Simulation summary

| Compound | Case | Method | Remark | Result |
|---|---|---|---|---|
| Ga2O3 in the amorphous state | Ga atom (bonded to 5 O at 1.83 to 2.22 Å), pristine, quenched model 8 | HSE06 on r2SCAN geometries | such values missed their lab check; a learned potential made the glass | ⁷¹Ga quadrupolar coupling constant C_Q 22.2 MHz |
| Ti-terminated TiN(111) surface, free of adsorbates | etch step NF3(g) → 3 F (each on 3 Ti) + N (on 3 Ti) (NF3 breaking its N-F bond), simulation cell with a 0.93 nm² cross-section parallel to the surface | r2SCAN+rVV10 | its electronic state is in doubt; r2SCAN+rVV10's magnetism here may be an artefact | ΔZPE of reaction (separated reactants → product) -0.03 eV |
| zinc-blende ZnSe | Cl_Se-Li_Zn complex, charge 0, atom: Se with 3 Zn at 2.41 to 2.42 Å and 1 Li at 2.48 Å, 2.5 Å from the defect | r2SCAN | - | ground-state Bader charge of Se -0.90 e; defect-induced change in the Bader charge on selenium -0.10 e |
| single niobium adatom on a bare TiC(100) surface | - | r2SCAN+rVV10 | this method missed its lab check on metal adatoms | adatom binding energy relative to the free atom (negative = bound) -4.439 eV |
| elementary step SiH2Cl2* → SiH2Cl* + Cl* on NiSi(111) (Ni/Si termination) precovered with 1.9 cyclopentadienyl (Cp) per nm² | 1.54 nm² of surface per periodic cell | optB88-vdW//rev-vdW-DF2 | not checked against measurements; an adsorbed state may be short-lived | reaction energy E_rxn, non-interacting separate adsorbates -1.50 eV |
| CaO in the rock-salt structure with Zn occupying 4 of the 16 Ca sites in the cell | single special quasi-random structure, zero-stress relaxed, space group Cm (No. 8), pseudocubic axes with a ≤ b ≤ c, monodomain, 0 K, constant-strain conditions | LDA | the same calculation in r2SCAN+rVV10 missed its lab check; functionals give different space groups; the cell is polar, so this may be a frozen ferroelectric's response | isotropic average of the static dielectric tensor 31.3; a-axis static dielectric constant 35.4; static dielectric constant along b 35.4; static εr along c 23.0 |
| amorphous InGaZnO_x (In/Ga/Zn molar ratio 5/1/3) | Zn atom (bonded to 4 O; 2.45 Å from the defect) at interstitial H (charge +1; as a hydroxyl; nearest metals Zn at 2.4 Å, Zn at 2.5 Å, Zn at 2.5 Å, In at 2.6 Å and In at 2.7 Å) | HSE06 on r2SCAN geometries | such values missed their lab check; a learned potential made the glass; the structure isn't a minimum in HSE06; includes a lasting rearrangement of the glass | ⁶⁷Zn NQCC (C_Q) -22.9 MHz |
| CF2O adsorbed on Pt(111) | - | detailed balance with unit sticking on optB88-vdW//rev-vdW-DF2 | the same calculation in rev-vdW-DF2 missed its lab check on binding energies | log10 k_des (s⁻¹) at 200 °C 12.5; log10 k_des (s⁻¹) at 300 °C 12.8; log10 k_des (s⁻¹) at 400 °C 13.0 |
| product complex of the gas-phase protolysis NbCp(CO)4 + HCOOH → Nb(HCOO)(CO)4 + CpH | calculated as a singlet | PBE0-D3(BJ)//ωB97X-D3(BJ) | not checked against measurements | enthalpy relative to the separated reactants at 298 K 100.0 kJ mol⁻¹ |
| a-InGaZnO4 (6.9 OH/nm²) | N atom (in C8H23N2Si; bonded to 2 C and Si, and to Ga of the surface) of reacted SiH2(NEt2)2 (turned into C8H23N2Si (with H from the slab, on Ga and O)), surface concentration Γ = 0.43 nm⁻² | HSE06 ΔSCF on r2SCAN+rVV10 geometries | not checked against measurements; one small patch, and a learned potential made the glass; the surface is metastable, as it has a lower form; other products may be lower | N 1s chemical shift of binding energy relative to N bonded to 2 C and Si in free-molecule SiH2(NEt2)2 0.22 eV |
| hydrolysis of the Ge–O bond of Ge(OH)3-OSiH3 (a cluster model of SiGe oxide) in aqueous solution | associative pathway in pure water, 4 extra explicit H2O | r2SCAN-D4/SMD//B3LYP-D4 | this method missed its lab check; in ωB97M-V/SMD it lies below a neighboring minimum, so is no barrier from that side | G_rel of the 1st TS (forming Ge–O bond, 25 °C, zero at separated reactants) 26.0 kJ mol⁻¹; ΔG‡ of TS2 (2 H transfers) measured from the separated reactants at 25 °C 29.7 kJ mol⁻¹; ΔG(TS3, H transfer) vs. separated reactants at 25 °C 33.6 kJ mol⁻¹; fourth transition-state free energy with respect to infinitely separated reactants (germanium–oxygen bond cleavage, 25 °C) 32.3 kJ mol⁻¹ |
| MgZnO2 (Pmc21) with Sb on 12.5% of the Mg sites (2.6×10²¹ cm⁻³) | ordered alloy, periodic array of neutral dopants, at the undoped r2SCAN lattice, site symmetry m, no spin-orbit coupling | r2SCAN | not checked against measurements; the host is distorted throughout the cell; another form is close in energy, and other methods may prefer it | VBM shift upon doping, with host-core alignment -0.041 eV; valence-band-edge spectral weight after doping 78 %; VBM weight on Sb 0.2 %; valence band edge spin splitting (minority minus majority) 0.028 eV |